[transition-state theory on r²SCAN+rVV10 (no better than guessing on published processes)] TiSi2(001) (C54, bare) vs. HfO2 (amorphous, 6.7 OH/nm²), initial uptake of MoO2Cl2 after the inhibitor butanal (100 Pa; a full layer wherever it stays), partial pressure of the precursor: 10 Pa (remark: this method missed its lab check on sticking probabilities; first steps on ideal surfaces, not a film's selectivity; one patch of a glass that a learned potential made; the slab has a lower form; this approach missed its lab check on selectivity; uptake on HfO2 is rough): base-10 logarithm of the TiSi2(001)-to-HfO2 uptake rate ratio at 250 °C = 0.0